GGA-PBEsol predicts that Ba6SiGeO10 (I-42m) has a calculated band-gap energy of 3.10 eV.
rev-vdW-DF2 gives Pt3GeO4 (Cm) a ρ of 11.17 g cm⁻³, a mean nearest-neighbour (NN) spacing of 1.984 Å, a lattice parameter a of 5.758 Å, a b-axis lattice constant of 5.156 Å, a cell length c of 7.680 Å and a β angle of the conventional unit cell of 109.8 °.